SnC₂ [P3̄m1]; DFT-PBEsol; density 6.108 g/cm³; mean distance to the nearest neighbour 1.680 Å; lattice constant a 3.308 Å; lattice constant c 8.187 Å; mean distance from the Sn site to its 3 nearest neighbours 2.120 Å
TlGaS₂, free-standing 2D crystal, -1% biaxial strain in its plane; DFT (LDA) (remark: doubtful); electron affinity 5.32 eV
RhCu₅Al₂ [R3̄m]; revTPSS (remark: doubtful: it includes the strain energy of another functional's geometry); formation energy -0.23 eV per atom
ordered GaTe₀.₅S₀.₅ [R3̄m], -1% biaxial strain in the (10-10) plane; DFT-r2SCAN; strain normal to the (10-10) plane 2.653 %